reaction Ni(acac)* + H* → Ni* + Hacac* on Ni/Si-terminated NiSi(010) (axes b < a < c), Hacac: acetylacetone (enol), acac: acetylacetonate / harmonic transition-state theory on rev-vdW-DF2 (remark: this method missed its lab check on barriers; the saddle is only one stage's, and another may be higher; DFT didn't follow the whole path) / log10 k_fwd (s⁻¹ per site, unit coverages) at 200 °C 2.3 / log10 k_fwd (s⁻¹ per site, unit coverages) at 300 °C 4.5 / log10 k_fwd (s⁻¹ per site, unit coverages) at 400 °C 6.1 / lg(k_rev/s⁻¹) at 300 °C, site-normalised, unit coverages 1.9
WC [P-6m2], interstitial Ti diffusion / r2SCAN meta-GGA / Bader charge on Ti in the most stable configuration 0.86 e / Ti magnetic moment in the lowest-energy configuration 0 μB / ground-state relaxation volume 15.9 Å3 / shortest Ti-C distance in the lowest-energy state 2.08 Å / shortest Ti-W distance in the lowest-energy state 2.28 Å
adsorbate-free Co(0001), reaction F* + BF2* → BF3 (ligand's removal by a reducing agent's fragment; following BF3 → BF2* + F*; the grafted B is bonded to two Co of the surface), 0.84 nm² cell / transition-state theory on rev-vdW-DF2//r²SCAN+rVV10 (remark: not checked against measurements) / log10 of the rate coefficient for crossing the barrier, in s⁻¹, at 100 °C 7.3 / log10 of the rate coefficient for crossing the barrier, in s⁻¹, at 200 °C 8.5 / log10 of the rate coefficient for crossing the barrier, in s⁻¹, at 300 °C 9.2 / log10 of the rate coefficient for crossing the barrier, in s⁻¹, at 400 °C 9.7
bare tetragonal SrTiO3(001), TiO2-ended, recoil ejection of Sr from the surface, kick along the outward normal to the Sr atom, which has 12 Sr-O bonds to the surface and lies 1.85 Å below the highest atom, 1.21 nm² cell at 0 K, one trajectory after a recoil of 21.69 eV / r²SCAN molecular dynamics / local moment μ_Sr (within atomic spheres, t = 7.85 fs) 0.00 μB / local moment μ_Sr (within atomic spheres, t = 16.09 fs) 0.00 μB / local moment μ_Sr (within atomic spheres, t = 23.66 fs) 0.00 μB / local moment μ_Sr (within atomic spheres, t = 33.55 fs) 0.00 μB / local moment μ_Sr (within atomic spheres, t = 41.9 fs) 0.00 μB / local moment μ_Sr (within atomic spheres, t = 51.72 fs) 0.00 μB
zinc-blende GaAs [F-43m], Ga_As–H_i, charge 0, spin 1/2, about Cs symmetry, nucleus: As with 4 Ga at 2.43 to 2.46 Å, 3.87 Å from the atom with the most spin / PBEsol on HSE06 geometries (remark: the isotropic part lacks core polarization; in a test radical the isotropic part was over 25% off the all-electron value) / ⁷⁵As isotropic hyperfine coupling constant a_iso 31.6 MHz / b(⁷⁵As) (anisotropic hf term, A∥ = a + 2b) 20.4 MHz
an O vacancy with added 2 H near the interface of Al2O3 on GaN(0001), 4.8 Å into the amorphous Al2O3 from interface 1, the Ga face, (0001), of GaN against Al2O3 / r2SCAN meta-GGA (remark: one site in one model; not checked against measurements) / E_bind(2 H) referenced to free atoms, positive for binding, q = 0 for both initial and final states 4.81 eV / binding energy relative to 2 atomic H (positive if bound), E_F = E_VBM + E_g of GaN 4.81 eV
C-type Sc2O3, interstitial Zn diffusion, path: the lowest for long-range travel, charge +2 / r2SCAN meta-GGA (remark: not checked against measurements) / lowest principal value of the migration dipole tensor, P_saddle − ⟨P_ground⟩ with the ground state averaged over its orientations (positive when it dilates the lattice) -1.4 eV / intermediate principal value of the saddle-point elastic dipole tensor relative to the orientation-averaged ground state (positive = expansive) 8.7 eV / largest eigenvalue of ΔP_ij = P_ij(saddle) − ⟨P_ij(ground state)⟩ averaged over orientations (positive for lattice expansion) 10.7 eV
the gas-phase protolysis SiH(CH3)3 + CH3C(O)OH → Si(CH3)3(OC(CH3)(O)) + H2 / PBE0-D3(BJ)//ωB97X-D3(BJ) (remark: the same calculation in ωB97M-V missed its lab check on activation energies) / activation enthalpy at 298 K relative to the separated reactants on the singlet surface 99.3 kJ/mol